First-principles data

## orthorhombic platinum silicide, As<sub>Si</sub>, 1/16 substitution
DFT-PBE results
electronic DOS in a window of about ±0.4 eV centered on the Fermi energy: 0.263 states/eV per atom

## Al4TeSe2S (P3m1), neutral Se-on-S antisite, 32-atom cell
r2SCAN+rVV10 results
theoretical largest gap near E<sub>F</sub>: 0.824 eV
theoretical E<sub>gap</sub> (HOMO-LUMO): 0.824 eV